According to r2SCAN+rVV10, NiCl3 in P-1 has a net magnetization of 0.00 μ_B/atom.
At the DFT (PBE) level, β-PdH shows a net magnetization of 0.00 μ_B/atom.